{"compound": "clean TiN(100)", "system": "reaction [C5H7O2]* + Mo(C6H6)2 → [C5H7O2]Mo(C6H6)* + C6H6 at a full inhibitor layer of acetylacetone (enol) (bound by Hacac → C5H7O2* + ½ H2; 3.4 per nm²), less one molecule per cell,, 1.78 nm² surface unit cell, gas-phase pressure of 10 Pa", "method": "transition-state theory on rev-vdW-DF2//r2SCAN+rVV10", "remark": "not checked against measurements; from a constrained structure, not a true saddle; its electronic state is in doubt; the top may be a constrained point on the way into the layer; with estimated vibrations", "activation energy for reaction out of the adsorbed state from the Arrhenius equation at 250 °C [eV]": 1.71, "log10 of the first-order rate constant for reaction of the adsorbed species, in s⁻¹, at 250 °C": -3.8}